Computed values

HSE06 run on chalcopyrite GaAgS2 (I-42d) (remark: the highest of several in any direction) finished: ωLO(Γ) = 394 cm-1
r²SCAN+U run on perovskite YTiO3 (Pnma) (remark: the highest of several in any direction; with HSE06's ε∞) finished: ωLO(Γ) = 698 cm-1
r²SCAN+D3 run on monoclinic CuO (remark: the highest of several in any direction; with HSE06's ε∞) finished: ωLO(Γ) = 657 cm-1
r²SCANh run on anatase TiO2 (I41/amd) (remark: the highest of several in any direction) finished: ωLO(Γ) = 885 cm-1
HSEsol run on K2NiF4-type TiSr2O4 (remark: the highest of several in any direction) finished: ωLO(Γ) = 753 cm-1
PBE+D3 run on orthorhombic Cs2SO4 (Pnma) (remark: the highest of several in any direction) finished: ωLO(Γ) = 1108 cm-1
r²SCAN+D4 run on InTe-II (remark: the same as its TO mode, since it is a metal in this method) finished: ωLO(Γ) = 86.1 cm-1
LDA run on stibnite-type Bi2S3 (remark: the highest of several in any direction) finished: ωLO(Γ) = 291 cm-1
LDA run on scheelite-type MoBaO4 (I4_1/a) (remark: the highest of several in any direction) finished: ωLO(Γ) = 915 cm-1
r2SCAN run on tetragonal BiOCl (P4/nmm) (remark: the highest of several in any direction) finished: ωLO(Γ) = 538 cm-1
PBE+D3 run on Bi2Mo2O9 (P21/c) (remark: D3 may have made this false; the highest of several in any direction) finished: ωLO(Γ) = 901 cm-1
B3LYP run on tetragonal MgF2 (remark: the highest of several in any direction) finished: ωLO(Γ) = 609 cm-1
HSEsol run on cubic SiP2O7 (Pa-3) (remark: the highest of several) finished: ωLO(Γ) = 1379 cm-1
vdW-DF2 run on rock-salt NbC (Fm-3m) (remark: the same as its TO mode, since it is a metal in this method) finished: ωLO(Γ) = 458 cm-1
PBE0 run on orthorhombic K2CrO4 (potassium chromium oxide) (Pnma) (remark: the highest of several in any direction) finished: ωLO(Γ) = 1021 cm-1
revPBE+D3 run on scheelite-type WSrO4 (remark: the highest of several in any direction) finished: ωLO(Γ) = 878 cm-1
PBEsol+U, on the crystal relaxed again in that run on rutile MnF2 (P42/mnm) (remark: the highest of several in any direction) finished: ωLO(Γ) = 479 cm-1
HSEsol run on tetragonal ErPO4 (I4_1/amd) (remark: the highest of several in any direction) finished: ωLO(Γ) = 1225 cm-1
revPBE+D3 run on wurtzite CdSe (P6_3mc) (remark: the highest of several in any direction) finished: ωLO(Γ) = 205 cm-1; vs measured: zone-centre LO phonon 26.1 meV (bulk)
RPBE run on chalcopyrite ZnSnP2 (I-42d) (remark: the highest of several in any direction) finished: ωLO(Γ) = 333 cm-1
PBE+D3 run on orthorhombic Ag2WO4 (silver tungsten oxide) (Pnn2) (remark: the highest of several in any direction) finished: ωLO(Γ) = 862 cm-1
revPBE+D3 run on corundum-type Ta2Mg4O9 (remark: the highest of several in any direction) finished: ωLO(Γ) = 794 cm-1
HSE06+D3 run on spinel ZnGa2O4 (Fd-3m) (remark: the highest of several) finished: ωLO(Γ) = 696 cm-1
LDA run on trigonal Li2ZrF6 (lithium zirconium fluoride) (P-31m) (remark: the highest of several in any direction) finished: ωLO(Γ) = 650 cm-1